DFT results

Within r²SCAN, Ga2IrHf2 (space group P4/mnc, tetragonal) is found to have an interband part of Im ε(ω) at a photon energy of 0.5 eV of 22, an interband part of Im ε(ω) at a photon energy of 0.75 eV of 22, an interband part of Im ε(ω) at a photon energy of 1 eV of 22, an interband part of Im ε(ω) at a photon energy of 1.25 eV of 25, an interband part of Im ε(ω) at a photon energy of 1.5 eV of 26 and an interband part of Im ε(ω) at a photon energy of 2 eV of 22.
Within r²SCAN+rVV10, RhNbS4 (space group Pmn21, orthorhombic) is found to have a m*h,a of 1.1 m₀, a m*h,b of 3.6 m₀ and a hole effective mass along [001] of 7.0 m₀.
AlAgTeS (space group I212121, orthorhombic) was studied in r²SCAN+rVV10, where its bandgap pressure coefficient αP equals 3.9 meV/GPa, its calculated V(dE_g/dV) equals -0.21 eV, its calculated hydrostatic deformation potential of the lowest direct gap (dE/d ln V) equals -1.59 eV and its inverse volume compressibility equals 53.8 GPa.
Within r²SCAN, In2MgY3 (space group Cmmm, orthorhombic) is found to have an elastic stiffness constant C44 of 53.2 GPa, an elastic stiffness constant C55 of 55.6 GPa and an elastic stiffness constant C66 of 16.4 GPa.
Within r²SCAN shifted to the HSE06 gap, Be3ScAs3 (space group R-3, rhombohedral) is found to have a calculated energy difference ΔE (absorption onset minus band gap) of 0.72 eV, an absorption threshold for vertical transitions at α = 10 μm⁻¹ of 1.81 eV, a direct optical absorption coefficient α at λ = 589 nm of 19 per μm and an ideal solar cell efficiency for a 0.5 μm thick absorber with direct absorption only of 8.3 %.
Within r²SCAN with spin–orbit coupling, LaSrAsS (space group R3m, rhombohedral) is found to have an Eg (r2SCAN+SOC) of 0.95 eV.
Within r²SCAN+rVV10 shifted to the HSE06 gap, LuCsGeS3 (space group P21/m, monoclinic) is found to have a long-wavelength refractive index of 2.45, a high-frequency dielectric constant ε∞ of 5.99, a refractive index n (λ = 589 nm) of 2.74, a birefringence Δn at long wavelengths of 0.397, a birefringence (λ = 589 nm) of 0.785 and an absorption threshold for vertical transitions at α = 1 μm⁻¹ of 1.89 eV.
Within r²SCAN, Mo12Ga2AlSi (space group Pmmm) is found to have a NN Mo–Mo separation of 2.44 angstrom, a nearest-neighbour Mo–Si distance of 2.73 angstrom, a nearest-neighbour Mo–Al distance of 2.75 angstrom and a nearest-neighbour Mo–Ga distance of 2.75 angstrom.
Within r²SCAN+rVV10, NaLuCl4 (space group Pbcn) is found to have an electron effective mass along [001] of 0.95 m₀, an effective mass of electrons along the crystallographic a axis of 4.1 m₀ and an electron mass parallel to the b-axis of 8.7 m₀.
Within r²SCAN+rVV10, SnAgNaCl4 (space group Imma, orthorhombic) is found to have an enthalpy of formation of -1.27 eV/atom.
Within r²SCAN, Ir-193 Mossbauer data on Ir3Co3Cr2 (space group P-6m2, hexagonal) is found to have an Ir isomer shift δ (vs. Ir metal) of 1.12 mm/s.
Within r²SCAN+U, CrMgCaO4F (space group C2/c, monoclinic) is found to have a Cr 3d orbital occupancy per atom of 3.9, an occupied Cr 3d band centre relative to the VBM of -4.84 eV, an O 2p orbital occupancy per atom of 5.0, an occupied O 2p band centre relative to the VBM of -3.87 eV, a F 2p orbital occupancy per atom of 5.8 and an occupied F 2p band centre relative to the VBM of -5.31 eV.